* clean W(110) vs. SiOCH modelled as methylated a-SiO2 with 2.8 Si-CH3/nm² and 1.4 OH/nm², initial uptake of WCl5 with no inhibitor, p_precursor = 10 Pa: transition-state theory on r²SCAN+rVV10 (no better than guessing on published processes) (remark: this method missed its lab check on sticking probabilities; first steps on ideal surfaces, not a film's selectivity; one patch of a glass that a learned potential made; the slab may have a lower form; this approach missed its lab check on selectivity; uptake on W(110) may be too high) log10 of the ratio of the uptake rate on W(110) to that on SiOCH at 250 °C 2.3, log10 of the ratio of the uptake rate on W(110) to that on SiOCH at 400 °C 2.9, log10 of the ratio of the uptake rate on W(110) to that on SiOCH at 550 °C 3.2